pseudobrookite Ga₂TiO₅(001) surface | r2SCAN+rVV10 | surface formation energy 1.30 J/m2